First-principles data

tetragonal HgS (P4₂/mnm, no. 136), (110) slab, 12.7-Å-thick slab; LDA; conduction band minimum below the vacuum level: 5.34 eV
ScYSb₂, (001) film, ~8 Å thick ({110} of the parent cubic lattice), outermost Sb replaced by P; rMS-RPBEl; conduction band minimum below the vacuum level: 3.19 eV
tetragonal CdPb₄S₃Se₂ (I4mm, no. 107), (100) slab, 4.2-Å-thick slab; TASK; conduction band minimum below the vacuum level: 2.40 eV
monoclinic AlGa₂B₂As₅ (Cm, no. 8), (010) slab, 5.6-Å-thick slab; PBEsol; conduction band minimum below the vacuum level: 5.01 eV
monoclinic Zn₂SrCs₂S₄ (C2/m, no. 12), (010) slab, 6.1-Å-thick slab; PBEsol; conduction band minimum below the vacuum level: 2.58 eV
orthorhombic GeSbTe (Pnna, no. 52), sheet, N = 2 layers; LDA; conduction band minimum below the vacuum level: 4.27 eV
rhombohedral Ge₅SSe₃Te (R3m, no. 160), (11-20) slab, 4.0-Å-thick slab; LDA; conduction band minimum below the vacuum level: 4.18 eV
orthorhombic TiSi₂C₃ (Imm2, no. 44), (010) slab, 9.6-Å-thick slab; HSE06; conduction band minimum below the vacuum level: 5.08 eV
Li3Ba2TaN4 (C2/c), (001) surface, 9.6 Å film; r2SCAN; conduction band minimum below the vacuum level: 0.73 eV
orthorhombic MgBaF₄ (Cmcm, no. 63), (010) slab, 7.2-Å-thick slab; HSE06; conduction band minimum below the vacuum level: 1.09 eV
monoclinic ZnCdSeTe (Cc, no. 9), (010) slab, 17.2-Å-thick slab; r2SCAN; conduction band minimum below the vacuum level: 3.97 eV
orthorhombic AlCsCl₄ (Pnma, no. 62), (100) slab, 17.5-Å-thick slab; HISS; conduction band minimum below the vacuum level: 1.24 eV
trigonal AlInBP₃ (P3m1, no. 156), (11-20) slab, 3.7-Å-thick slab; HSE06; conduction band minimum below the vacuum level: 3.81 eV
NaGeP (P63mc), (11-20) surface, 10.9 Å film; r2SCAN+rVV10; conduction band minimum below the vacuum level: 3.18 eV
orthorhombic GaInSc₃N₅ (Imm2, no. 44), (010) slab, 4.5-Å-thick slab; r2SCAN; conduction band minimum below the vacuum level: 2.57 eV
monoclinic AuRbSeS₂ (C2/c, no. 15), (110) slab, 10.9-Å-thick slab; MS0; conduction band minimum below the vacuum level: 3.29 eV
InAlN2 (Pna21), (010) surface, 13.3 Å film; r2SCAN; conduction band minimum below the vacuum level: 4.00 eV
orthorhombic SnAg₂Se₂Te (Cmc2₁, no. 36), (010) slab, 11.3-Å-thick slab; PBEsol; conduction band minimum below the vacuum level: 4.70 eV
vacancy-ordered double perovskite Cs2HfBr6 (Fm-3m), (111) surface, 12.4 Å film; HSE12s; conduction band minimum below the vacuum level: 2.52 eV
cubic VKCl₆ (F-43m, no. 216), (110) slab, 13.6-Å-thick slab; r2SCAN; conduction band minimum below the vacuum level: 6.55 eV
Cd2ZnSSe2 (P3m1), (11-20) surface, 6.2 Å film; r2SCAN+D4; conduction band minimum below the vacuum level: 3.85 eV
monoclinic Al₅NAs₄ (Cm, no. 8), (010) slab, 3.8-Å-thick slab; HSE06; conduction band minimum below the vacuum level: 3.27 eV
trigonal IrMnLiO₆ (P312, no. 149), (11-20) slab, 10.0-Å-thick slab; r2SCAN+rVV10; conduction band minimum below the vacuum level: 6.74 eV
orthorhombic PtNa₂S₂ (Cmc2₁, no. 36), (100) slab, 5.3-Å-thick slab; HISS (remark: doubtful: the k-mesh, or the interpolation on it, may be too coarse); conduction band minimum below the vacuum level: 4.66 eV
PdCl₂, neutral Pd_Cl in a sheet, periodic cell with 36 atoms; HSE06 (remark: doubtful); conduction band minimum below the vacuum level: 5.54 eV
GaAlS3 (Cmc21), sheet, 1 layer; HSE06+D3; conduction band minimum below the vacuum level: 3.44 eV
tetragonal ThOPo (P4/nmm, no. 129), sheet, 1L nanosheet; r2SCAN+D3(BJ); conduction band minimum below the vacuum level: 4.24 eV
tetragonal Zn₄CdO₅ (I-4, no. 82), (100) slab, 7.3-Å-thick slab; r2SCAN+D4; conduction band minimum below the vacuum level: 4.86 eV
tetragonal ZnLi₂SiS₄ (I-4, no. 82), (100) slab, 8.3-Å-thick slab; HISS; conduction band minimum below the vacuum level: 2.82 eV
rhombohedral SnGe₃Se₃Te (R3m, no. 160), (11-20) slab, 10.1-Å-thick slab; PBEsol; conduction band minimum below the vacuum level: 4.21 eV
Mo₂WSe₆, sheet; LAK; conduction band minimum below the vacuum level: 3.63 eV
Au₄Si, (110) film, thickness ≈ 8 Å, Cu substituted for the outermost Au; PBEsol; conduction band minimum below the vacuum level: 4.75 eV